First-principles data

compound & space group & system & theory & result \\
\hline
Ti3AsSe3(10-10) & P6_3/m, no. 176 & 8.5 Å thick layer & r2SCAN+SOC & density of states within about 0.2 eV of the Fermi level 0.466 states/eV per atom \\
PtNb2(101) & I4/mcm, no. 140 & 8.0 Å thick layer & r2SCAN+D3(BJ)-ATM+SOC & density of states within about 0.2 eV of the Fermi level 0.902 states/eV per atom \\
Zn2PdBa(001) & Cmcm, no. 63 & 3.8 Å thick layer & r2SCAN & density of states within about 0.2 eV of the Fermi level 0.208 states/eV per atom \\
Y2FeC2 & C2/m & (001) surface, 16.9 Å film & HSE06 & density of states within about 0.2 eV of the Fermi level 0.232 states/eV per atom; spin polarisation near the Fermi level -17.05 %; largest spin moment on one atom 2.193 μB \\